MnFeH₂ (P4/mmm, #123) by DFT (PBEsol) → E_f -0.1 eV per atom
Cu₃(BO₃)₂ (P6̄2m, #189) by r2SCAN+U → E_f -1.5 eV per atom
CsBeVS₃ (C222₁, #20) by r2SCAN meta-GGA → E_f -1.2 eV per atom
U₄Co₄GaAl (P4/m, #83) by r2SCAN meta-GGA → E_f -0.2 eV per atom
Cu₄OI₂ (Ccce, #68) by r2SCAN+rVV10 → E_f -0.2 eV per atom
AgZn5C3 (P3) by r2SCAN meta-GGA → E_f 0.0 eV per atom
Bi2CoTe5 (P-1) by r2SCAN+rVV10 → E_f -0.2 eV per atom
PaIr₃B₂ (P2/m, #10), NM calculation by r2SCAN meta-GGA → E_f -0.5 eV per atom